Formula; System; Method; Remark; Optical dielectric constant normal to the c-axis; Electronic dielectric constant along [0001]
wurtzite AlN alloyed with Ca and Zr at 8.33% and 8.33% of the cation sites, respectively; (0001) film at -2% biaxial strain, one quasi-random Al40Ca4Zr4N48 cell; r2SCAN+rVV10; this method missed its lab check; 4.67; 4.90
wurtzite AlN with Mg on 16.7% of the cation sites and Zr on 16.7% of the cation sites; (0001) film at +1% biaxial strain, one quasi-random Al32Mg8Zr8N48 cell; DFT (LDA); the same calculation in r2SCAN+rVV10 missed its lab check; 5.34; 5.62
wurtzite AlN alloyed with Zn and Zr at 16.7% and 16.7% of the cation sites, respectively; (0001) film at -1% biaxial strain, one quasi-random Al32Zn8Zr8N48 cell; DFT (PBEsol); the same calculation in r2SCAN+rVV10 missed its lab check; 5.74; 5.99
GaN in the B4 (wurtzite) structure; (0001) film at -1% biaxial strain; r2SCAN+rVV10; this method missed its lab check; 5.30; 5.55
wurtzite ZnO alloyed with Li and In at 8.33% and 8.33% of the cation sites, respectively; stress-free, one quasi-random Zn40Li4In4O48 cell; DFT (LDA); "the same calculation in r2SCAN+rVV10 missed its lab check; the gap is narrow, which makes responses unsure"; 5.31; 5.34
wurtzite GaN alloyed with Li and P at 12.5% and 12.5% of the cation sites, respectively; stress-free, one quasi-random Ga36Li6P6N48 cell; r2SCAN+rVV10; this method missed its lab check; 5.28; 5.45
Ti-substituted wurtzite Zn0.67Mg0.33O (cation-site fraction 2.08%) with compensating cation vacancies (cation-site fraction 2.08%); stress-free, one quasi-random Zn30Mg16TiO48 cell; r2SCAN+rVV10; this method missed its lab check; 3.64; 3.72
wurtzite GaN with Zn on 16.7% of the cation sites and Hf on 16.7% of the cation sites; (0001) film at +2% biaxial strain, one quasi-random Ga32Zn8Hf8N48 cell; DFT (PBEsol); the same calculation in r2SCAN+rVV10 missed its lab check; 6.60; 6.81